{"formula": "NiCuZn2", "sg": "P4/mmm", "xc": "DFT (PBE)", "N(E) within ~0.2 eV of EF [states/eV per atom]": 0.415, "avg. Fermi velocity vF [10⁵ m/s]": 6.772}
{"formula": "RuCoNiGe6", "sg": "Imm2", "xc": "rev-vdW-DF2", "N(E) within ~0.2 eV of EF [states/eV per atom]": 0.439}
{"formula": "Si2C (disilicon carbide)", "sg": "C2221", "case": "(010) surface, 3.7 Å film", "xc": "DFT (PBE)", "N(E) within ~0.2 eV of EF [states/eV per atom]": 0.420}
{"formula": "YScAs2", "sg": "P4/mmm", "xc": "DFT (PBE)", "N(E) within ~0.2 eV of EF [states/eV per atom]": 0.117}
{"formula": "TlSe", "sg": "P63/mmc", "xc": "PBE+D3(BJ)", "N(E) within ~0.2 eV of EF [states/eV per atom]": 0.542, "avg. Fermi velocity vF [10⁵ m/s]": 5.397}
{"formula": "alpha-thallium", "xc": "WC", "N(E) within ~0.2 eV of EF [states/eV per atom]": 0.381, "avg. Fermi velocity vF [10⁵ m/s]": 12.74}
{"formula": "GaSe", "sg": "P63/mmc", "case": "(10-10) surface, 9.8 Å film", "xc": "revPBE+D3(BJ)", "N(E) within ~0.2 eV of EF [states/eV per atom]": 0.296}
{"formula": "PtSn4(001) surface", "sg": "Ccce", "case": "6.4 Å film", "xc": "DFT-LDA", "N(E) within ~0.2 eV of EF [states/eV per atom]": 0.475}
{"formula": "Au2Ge2Te5(11-20) surface", "sg": "P-3m1", "case": "8.4 Å film", "xc": "DFT (PBE)", "N(E) within ~0.2 eV of EF [states/eV per atom]": 0.429}
{"formula": "Ti3CN2", "sg": "I4/mmm", "xc": "RPBE", "N(E) within ~0.2 eV of EF [states/eV per atom]": 0.347}
{"formula": "HfTiS2Se2", "sg": "P2/m", "case": "sheet, 3 layers", "xc": "DFT (PBEsol)", "remark": "doubtful", "N(E) within ~0.2 eV of EF [states/eV per atom]": 0.120}
{"formula": "CoFe", "sg": "Cmmm", "experimental value": "CoFe (CuZn type, Pm-3m): ordered moment 3 μB (for Fe, ordered state)", "xc": "PBE+rVV10L", "N(E) within ~0.2 eV of EF [states/eV per atom]": 0.864, "avg. Fermi velocity vF [10⁵ m/s]": 3.684, "spin polarization near the Fermi level [%]": -62.24, "highest spin magnetic moment among all atomic sites [μB]": 2.553}